At the GGA-PBEsol level, Na$_{4}$BaAs$_{2}$ [R$\bar{3}$m] shows an electron effective mass of 0.08 electron masses.
According to LDA, C2Cl2FNS [P212121] (+3.6% biaxial strain in the (001) plane) (remark: doubtful: the differences between the cells may be largely numerical noise or rounding) has an electron effective mass of 3.28 electron masses.
According to MGGAC, SrCaOsH$_{6}$ [F$\bar{4}$3m] has an electron effective mass of 0.77 electron masses.
According to r²SCAN+D3(BJ), S [P21/c] has an electron effective mass of 1.50 electron masses.
At the GGA-PBEsol level, CaSc$_{2}$O$_{4}$ [Pnma] (uniaxial strain ∥ [010]: +4.5%) shows an electron effective mass of 0.99 electron masses.
At the GFN1-xTB (tight binding) level, PtS [P4$_{2}$/m] (+1.5% shear, axes [100] and [001]) shows an electron effective mass of 0.48 electron masses.
According to TASK, CsMg$_{2}$Cd$_{2}$As$_{3}$ [Pmmm] has an electron effective mass of 0.20 electron masses.
At the GGA-PBEsol level, TiSi$_{3}$O$_{8}$ [P2/m] ((001) biaxial strain, ε = +1%) (remark: doubtful) shows an electron effective mass of 1.09 electron masses.
At the LAK level, Rb$_{2}$GeBr$_{2}$I$_{2}$ [I4/mmm] shows an electron effective mass of 0.22 electron masses.
According to r²SCAN+D3(BJ), C$_{4}$Cl$_{4}$S$_{3}$ [P$\bar{1}$] (P = 3 GPa) has an electron effective mass of 1.43 electron masses.
According to r²SCAN, Ga$_{2}$Al$_{3}$As$_{4}$Sb [Imm2] (remark: doubtful) has an electron effective mass of 0.12 electron masses.
At the TASK level, MgAl2GeO6 [R-3] shows an electron effective mass of 0.55 electron masses.
At the GGA-PBEsol level, Sc2Se2Te [Immm] (+1% biaxial strain in the (001) plane, other dimensions held) shows an electron effective mass of 0.45 electron masses.
According to rev-vdW-DF2, CdI2-type SiS$_{2}$ [P$\bar{3}$m1] has an electron effective mass of 0.37 electron masses.
According to HLE17, BeFeSi [I4mm] (remark: doubtful: the gap is so narrow that the bands may be inverted) has an electron effective mass of 1.69 electron masses.
At the r²SCAN level, RbKAuP [P2$_{1}$/m] shows an electron effective mass of 0.33 electron masses.